the study of adsorption in HSE06+D4 (starting from r²SCAN's structures) predicts that the (01-15) facet of Cu<sub>3</sub>Si<sub>2</sub> in #166 has a COOH adsorption energy (HSE06+D4) of -0.84 eV, an E<sub>ads</sub>(COOH) − E<sub>ads</sub>(HCOO) (HSE06+D4) of 0.99 eV and a HCOO adsorption energy (HSE06+D4) of -1.83 eV.